First-principles data

LaSbSiO6 (space group P6322) by DFT-HSE06 => computed direct band gap 6.12 eV, computed E<sub>gap</sub> with SO coupling 5.83 eV, theoretical density 5.66 g/cm³, signed distance to the hull of all other phases (positive above) 34 meV per atom
Cs<sub>7</sub>GaAs<sub>2</sub> (space group Immm) by DFT-r2SCAN => ρ<sub>0λ</sub> 75.9 10⁻¹⁶ Ω m², resistivity–mean free path product along the most favorable axis 46.1 10⁻¹⁶ Ω m², (ρλ)_max (worst axis) 129.8 10⁻¹⁶ Ω m², majority-minus-minority spin polarisation of the current 0.00 %
Zr2BSe (space group R-3m), (10-14) surface by DFT-r2SCAN => WF 3.70 eV
K<sub>2</sub>BeGeS<sub>4</sub> (space group C2) by DFT-r2SCAN => theoretical density 2.37 g/cm³, signed distance to the hull of all other phases (positive above) 31 meV per atom, cohesive energy per atom 3.76 eV atom⁻¹